wurtzite ZnO (P63mc), As on Zn's site, charge +2, spin 1/2, about C3v symmetry, nucleus: Zn with 4 O at 1.93 to 2.09 Å, 3.33 Å from the atom with the most spin, mean of 6 alike | DD-PBE0 on HSE06 geometries (remark: this charge is never the stable one; the isotropic part lacks core polarization) | isotropic hyperfine coupling constant of ⁶⁷Zn 6.64 MHz | axial hyperfine parameter b(⁶⁷Zn) (where A∥ = a + 2b) 0.65 MHz
ZnGaInO<sub>4</sub> (#10), N-on-O substitution paired with a Si-on-Ga substitution, Ga and Zn ordered in rows, charge +1, spin 1/2, on the O site with 2 Ga and 2 Zn at a mean 2.03 Å, about C1 symmetry, nucleus: Zn with 4 O at 1.94 to 1.98 Å, 2.59 Å from the atom with the most spin | r2SCAN on HSE06 geometries (remark: the isotropic part lacks core polarization) | isotropic hyperfine coupling constant of ⁶⁷Zn -15.8 MHz | axial hyperfine parameter b(⁶⁷Zn) (where A∥ = a + 2b) 1.97 MHz